DFT results

the (110) tetragonal ScY2Mg surface (P4/mmm) (9.9 Å thick layer) was studied in optPBE-vdW, where its E_surf equals 1.03 J/m2.

Within PET-OMat-S (machine-learned potential), the (110) surface of HfZr3CN3 (P4mm) (4.6 Å film) is found to have an E_surf of 1.33 J/m2.

The (100) surface of In4GaP5 (I-4) (9.1 Å film) was studied in HSE, where its E_surf equals 1.01 J/m2.

The (100) surface of Cu8Al3 (C2/m) (8.0 Å film) was studied in GGA-PBEsol, where its E_surf equals 1.97 J/m2.

the (110) cubic MoV surface (Fd-3m) (12.9 Å thick layer) was studied in r²SCAN, where its E_surf equals 2.92 J/m2.

the (11-20) rhombohedral AlCrF6 surface (R-3) (12.4 Å thick layer) was studied in HSE, where its E_surf equals 0.94 J/m2.

Within HSE, the (101) tetragonal CrTi2 surface (I4/mmm) (8.7 Å thick layer) (remark: doubtful: it includes the strain energy of another functional's geometry) is found to have an E_surf of 2.54 J/m2.

the (010) orthorhombic NiScP surface (Pnma) (5.6 Å thick layer) was studied in r²SCAN, where its E_surf equals 2.06 J/m2.

Within r2SCAN+SOC, the (100) monoclinic Zn4Rh2Mg3 surface (C2/m) (4.2 Å thick layer) (remark: doubtful: it includes the strain energy of another functional's geometry) is found to have an E_surf of 1.52 J/m2.

the (0001) hexagonal AlFe3 surface (P63/mmc) (10.3 Å thick layer) was studied in PBEsol+SOC (remark: doubtful: it includes the strain energy of another functional's geometry), where its E_surf equals 2.32 J/m2.

Within GGA-PBEsol, the (100) tetragonal Nb6Ta surface (I4/mmm) (8.2 Å thick layer) is found to have an E_surf of 2.62 J/m2.

the (100) tetragonal In2PdRhLa surface (P4/nmm) (9.1 Å thick layer) was studied in BLYP (remark: doubtful: it includes the strain energy of another functional's geometry), where its E_surf equals 0.39 J/m2.

The (110) surface of Zr3PtN (Cmcm) (6.4 Å film) was studied in PET-OMAD-S (machine-learned potential), where its E_surf equals 1.92 J/m2.

the (110) cubic GaLiSi surface (F-43m) (4.1 Å thick layer) was studied in r2SCAN+D3(BJ)-ATM+SOC (remark: doubtful: it includes the strain energy of another functional's geometry), where its E_surf equals 0.99 J/m2.

the (11-20) rhombohedral Zn2Zr3Sc2 surface (R3m) (7.2 Å thick layer) was studied in HSE03 (remark: doubtful: it includes the strain energy of another functional's geometry), where its E_surf equals 1.58 J/m2.

the (11-20) rhombohedral Cd5S2Se3 surface (R3m) (6.3 Å thick layer) was studied in GGA-PBEsol, where its E_surf equals 0.39 J/m2.

The (100) surface of SrCu2AsSb (P4/nmm) (8.8 Å film) was studied in LDA (remark: doubtful: it includes the strain energy of another functional's geometry), where its E_surf equals 0.88 J/m2.

Within WC, the (001) surface of MgCd2S3 (Immm) (11.3 Å film) (remark: doubtful: it includes the strain energy of another functional's geometry) is found to have an E_surf of 0.72 J/m2.

Within SevenNet-0 (machine-learned potential), the (110) orthorhombic NiY2P surface (Amm2) (8.3 Å thick layer) is found to have an E_surf of 0.85 J/m2.

Within HSE12s, the (110) monoclinic Zn2Ag3F8 surface (C2/m) (11.1 Å thick layer) (remark: doubtful: it includes the strain energy of another functional's geometry) is found to have an E_surf of 0.07 J/m2.

the (001) monoclinic CuBaBSe3 surface (C2/m) (14.1 Å thick layer) was studied in GGA-PBEsol, where its E_surf equals 0.14 J/m2.

Within MACE-MPA-0 (machine-learned potential), the (11-20) trigonal Zn2LaBaSi2 surface (P-3m1) (6.4 Å thick layer) is found to have an E_surf of 0.92 J/m2.

The (11-20) surface of Ti2SnO6 (P-31m) (10.0 Å film) was studied in SevenNet-0 (machine-learned potential), where its E_surf equals 0.89 J/m2.

Within HSE03+SOC, the (110) Heusler Pd2MgSb surface (11.4 Å thick layer) (remark: doubtful: it includes the strain energy of another functional's geometry) is found to have an E_surf of 0.79 J/m2.

Within HISS, the (0001) rhombohedral Pd3IrAs8 surface (R-3) (10.4 Å thick layer) (remark: doubtful: it includes the strain energy of another functional's geometry) is found to have an E_surf of 1.47 J/m2.

Within PET-OMat-S (machine-learned potential), the (101) tetragonal In2Pt surface (I4/mcm) (4.2 Å thick layer) is found to have an E_surf of 0.60 J/m2.

Within MACE-MPA-0 (machine-learned potential), the (010) monoclinic Cu3Co surface (C2/m) (7.4 Å thick layer) is found to have an E_surf of 1.65 J/m2.

Within PET-MAD-S 1.6 (machine-learned potential), the (100) orthorhombic LaBaSi2 surface (Cmcm) (9.1 Å thick layer) is found to have an E_surf of 1.02 J/m2.

Within r2SCAN+D3(BJ), the (110) tetragonal AlZn3 surface (P4/mmm) (5.9 Å thick layer) is found to have an E_surf of 1.34 J/m2.

The (010) surface of HfNiP (Pnma) (7.3 Å film) was studied in TM (remark: doubtful: it includes the strain energy of another functional's geometry), where its E_surf equals 2.55 J/m2.

Within r2SCAN+D3(BJ)-ATM, the (010) orthorhombic InSc2Y3N6 surface (Cmmm) (7.1 Å thick layer) is found to have an E_surf of 1.35 J/m2.

The (100) surface of V2Pd (P4/nmm) (5.9 Å film) was studied in r2SCAN+D3(BJ) (remark: doubtful: it includes the strain energy of another functional's geometry), where its E_surf equals 2.70 J/m2.